First-principles data

formula; space group; system; functional; remark; result
gas-phase adduct of Zn(C2H5)(NH2) with NH3 preceding protonolysis to Zn(NH2)2 and C2H6; -; singlet state; ωB97X-D3(BJ); -; "Zn-C distance (bond that the reaction breaks) 1.97 Å; Zn-C Mayer bond order (bond that the reaction breaks) 0.98; H-N distance (bond that the reaction breaks) 1.01 Å; H-N Mayer bond order (bond that the reaction breaks) 0.98; Zn-N distance (bond that the reaction forms) 2.28 Å; Zn-N Mayer bond order (bond that the reaction forms) 0.24"
HfO2; Pca21; Mg on Hf's site, charge -1, spin 1/2, about C1 symmetry, nucleus: O with 1 Mg at 2.11 Å and 2 Hf at 2.24 to 2.26 Å, with the most spin; DD-PBE0 on HSE06 geometries; "this charge is never the stable one; the electron may be partly the host's own"; "isotropic ¹⁷O hyperfine coupling a -44.5 MHz; axial ¹⁷O hyperfine coupling b (A∥ = a + 2b) -124 MHz; quadrupole coupling eQVzz/h of ¹⁷O -14.2 MHz; net spin on the atom (in its Voronoi cell) 0.833 electrons"
gaseous BOF; -; name: fluorooxoboron; G0W0@ωB97X-D3(BJ)//ωB97X-D3(BJ); -; "binding energy of occupied level 1 (counted from the highest, with levels of like energy grouped) 13.6 eV; binding energy of occupied level 2 (counted from the highest, with levels of like energy grouped) 15.6 eV; binding energy of occupied level 3 (counted from the highest, with levels of like energy grouped) 18.8 eV"
adsorbed AlI3 on iPr-amd-precovered (1.2 nm⁻²) Al/Ni-terminated NiAl(110); -; 1.64 nm² cell, iPr-amd: N,N'-diisopropylacetamidinate; r2SCAN+rVV10//rev-vdW-DF2; "the same calculation in rev-vdW-DF2 missed its lab check on clean surfaces; a bond is so stretched that an adsorbate may be little more than its pieces; an adsorbed state may be short-lived; it may split as it lands; the clean surface's cell may differ in width"; change in adsorption energy from the clean surface (positive if weaker) -0.07 eV